Computed values

crystal  system  method  remark  edge a of its 12-atom cell [Å]  edge b of its 12-atom cell [Å]  edge c of its 12-atom cell [Å]
bulk polar (Pca21) Hf0.5Zr0.5O2  ordered alloy, at -2% biaxial strain in its (111) plane  r²SCAN+rVV10  not checked against measurements  5.197  5.000  5.024
bulk tetragonal (P42/nmc) ZrO2  clamped to the polar phase's lattice in its (100) plane, pseudocubic indices, fourfold axis in the plane along the polar phase's long axis  r²SCAN+rVV10  not checked against measurements  5.269  5.059  5.077